First-principles data

Na2TcI6 (R-3, #148), isolated sheet, 2 layers
functional: r2SCAN+rVV10
mean distance to the nearest neighbour: 2.796 Å
height between the outermost atoms: 9.348 Å
mean spacing of the layers: 6.175 Å

LiSnBr3 (Cmc21, #36), isolated sheet, 1 layer
functional: r2SCAN+rVV10
mean distance to the nearest neighbour: 2.555 Å
height between the outermost atoms: 8.250 Å
lattice constant a: 4.270 Å
lattice constant b: 6.661 Å

Ge3SeTe2 (11-20) surface (P3m1, #156), 6.1 Å film
functional: DFT (r2SCAN)
mean distance to the nearest neighbour: 2.577 Å
distance between the film's outermost nuclei: 4.113 Å
shortest distance between two atoms: 2.317 Å

Hf2MnRh (110) surface (P4/mmm, #123), 6.7 Å film
functional: DFT-PBEsol
mean distance to the nearest neighbour: 2.683 Å
distance between the film's outermost nuclei: 4.549 Å
shortest distance between two atoms: 2.623 Å

KAg2VO4 (100) surface (I-42m, #121), 11.6 Å film
functional: hybrid DFT (HSE06)
mean distance to the nearest neighbour: 1.989 Å
distance between the film's outermost nuclei: 10.52 Å
shortest distance between two atoms: 1.686 Å

TiPt2CuAl2 (P2/m), (110) surface, 11.3 Å film
functional: DFT (r2SCAN)
mean distance to the nearest neighbour: 2.485 Å
distance between the film's outermost nuclei: 10.29 Å
shortest distance between two atoms: 2.383 Å

La3RhNi2Sn3 (10-10) surface (P-62m, #189), 12.8 Å film
functional: DFT (r2SCAN)
mean distance to the nearest neighbour: 2.789 Å
distance between the film's outermost nuclei: 11.46 Å
shortest distance between two atoms: 2.630 Å

Zr3RhNi2Ga3 (10-10) surface (P-62m, #189), 17.9 Å film
functional: DFT (r2SCAN)
mean distance to the nearest neighbour: 2.580 Å
distance between the film's outermost nuclei: 16.59 Å
shortest distance between two atoms: 2.493 Å

ordered Mg0.5Zn0.5Sc (110) surface (Fm-3m, #225), 7.3 Å film
functional: DFT (r2SCAN)
mean distance to the nearest neighbour: 2.902 Å
distance between the film's outermost nuclei: 5.692 Å
shortest distance between two atoms: 2.838 Å

Y2Ge5 (100) surface (Pmmn, #59), 9.7 Å film
functional: DFT (r2SCAN)
mean distance to the nearest neighbour: 2.635 Å
distance between the film's outermost nuclei: 8.115 Å
shortest distance between two atoms: 2.458 Å

ordered LaGa0.5Al2.5 (010) surface (Amm2, #38), 6.6 Å film
functional: DFT (r2SCAN)
mean distance to the nearest neighbour: 2.810 Å
distance between the film's outermost nuclei: 5.914 Å
shortest distance between two atoms: 2.684 Å

KCaAs (100) surface (P4/nmm, #129), 10.1 Å film
functional: hybrid DFT (HSE06)
mean distance to the nearest neighbour: 2.999 Å
distance between the film's outermost nuclei: 7.643 Å
shortest distance between two atoms: 2.833 Å

ordered Cs0.25Rb0.75Au (10-10) surface (R-3m, #166), 8.3 Å film
functional: hybrid DFT (HSE06)
mean distance to the nearest neighbour: 3.548 Å
distance between the film's outermost nuclei: 7.194 Å
shortest distance between two atoms: 3.470 Å

V4NiGa (Cmmm), (010) surface, 12.4 Å film
functional: DFT (r2SCAN)
mean distance to the nearest neighbour: 2.509 Å
distance between the film's outermost nuclei: 10.49 Å
shortest distance between two atoms: 2.502 Å

ZrTi4Co (110) surface (P4/mmm, #123), 6.3 Å film
functional: DFT-PBEsol
mean distance to the nearest neighbour: 2.611 Å
distance between the film's outermost nuclei: 4.104 Å
shortest distance between two atoms: 2.394 Å

Ni2AuSn4 (11-20) surface (R-3m, #166), 6.3 Å film
functional: DFT (r2SCAN)
mean distance to the nearest neighbour: 2.574 Å
distance between the film's outermost nuclei: 4.703 Å
shortest distance between two atoms: 2.519 Å

BeZnSn2As4 (100) surface (I-42m, #121), 5.8 Å film
functional: DFT (r2SCAN)
mean distance to the nearest neighbour: 2.403 Å
distance between the film's outermost nuclei: 4.573 Å
shortest distance between two atoms: 2.256 Å

MgCdSeTe (11-20) surface (R3m, #160), 11.0 Å film
functional: hybrid DFT (HSE06)
mean distance to the nearest neighbour: 2.630 Å
distance between the film's outermost nuclei: 9.662 Å
shortest distance between two atoms: 2.520 Å

ordered Rb0.5Li0.5Cl (100) surface (P4/nmm, #129), 7.1 Å film
functional: hybrid DFT (HSE06)
mean distance to the nearest neighbour: 2.591 Å
distance between the film's outermost nuclei: 5.057 Å
shortest distance between two atoms: 2.270 Å

TiTaSi, (100) film, about 11 Å thick (on the ordered crystal's own axes), with Hf for the outermost Ti
functional: DFT-PBEsol
mean distance to the nearest neighbour: 2.593 Å
height between the outermost atoms: 9.764 Å
distance from a replaced site to the nearest atom of the rest of the film: 2.714 Å

D022 WNi3 (100) surface, 8.9 Å film
functional: DFT (r2SCAN)
mean distance to the nearest neighbour: 2.459 Å
distance between the film's outermost nuclei: 7.045 Å
shortest distance between two atoms: 2.419 Å

Ru5Rh (C2/m), (001) surface, 8.5 Å film
functional: DFT (r2SCAN)
mean distance to the nearest neighbour: 2.582 Å
distance between the film's outermost nuclei: 6.354 Å
shortest distance between two atoms: 2.553 Å

Ti3Ga (Pm-3m), (111) surface, 6.9 Å film
functional: DFT (r2SCAN)
mean distance to the nearest neighbour: 2.800 Å
distance between the film's outermost nuclei: 4.680 Å
shortest distance between two atoms: 2.789 Å

Pb4SnSe2Te3 (100) surface (I4mm, #107), 8.9 Å film
functional: hybrid DFT (HSE06)
mean distance to the nearest neighbour: 2.931 Å
distance between the film's outermost nuclei: 8.179 Å
shortest distance between two atoms: 2.739 Å

LaAuZnAs2 (11-20) surface (P3m1, #156), 4.3 Å film
functional: DFT (r2SCAN)
mean distance to the nearest neighbour: 2.596 Å
distance between the film's outermost nuclei: 2.809 Å
shortest distance between two atoms: 2.459 Å

scandium sesquitelluride (010) surface (C2/m, #12), 12.2 Å film
functional: hybrid DFT (HSE06)
mean distance to the nearest neighbour: 2.840 Å
distance between the film's outermost nuclei: 10.51 Å
shortest distance between two atoms: 2.772 Å

PdNi2Au3Sn6 (P-3m1), (10-10) surface, 10.7 Å film
functional: DFT (r2SCAN)
mean distance to the nearest neighbour: 2.630 Å
distance between the film's outermost nuclei: 9.417 Å
shortest distance between two atoms: 2.557 Å

Na2CdSiSe4 (100) surface (I-4, #82), 16.7 Å film
functional: DFT-PBEsol
mean distance to the nearest neighbour: 2.463 Å
distance between the film's outermost nuclei: 16.08 Å
shortest distance between two atoms: 2.218 Å

Fr2AgAuCl6 (I4/mmm), (100) surface, 10.9 Å film
functional: hybrid DFT (HSE06)
mean distance to the nearest neighbour: 2.601 Å
distance between the film's outermost nuclei: 10.82 Å
shortest distance between two atoms: 2.290 Å

Y2Al3Si2 (C2/m), (001) surface, 6.4 Å film
functional: DFT (r2SCAN)
mean distance to the nearest neighbour: 2.698 Å
distance between the film's outermost nuclei: 4.714 Å
shortest distance between two atoms: 2.603 Å

ScHf2Zn9, (100) thin film, about 8 Å thick (on the ordered crystal's own axes), with Ga for the outermost Zn
functional: DFT-PBEsol
mean distance to the nearest neighbour: 2.578 Å
height between the outermost atoms: 7.046 Å
distance from a replaced site to the nearest atom of the rest of the film: 2.417 Å

CoPd2Al3 (110) surface (P4/mmm, #123), 8.2 Å film
functional: DFT (r2SCAN)
mean distance to the nearest neighbour: 2.511 Å
distance between the film's outermost nuclei: 6.341 Å
shortest distance between two atoms: 2.410 Å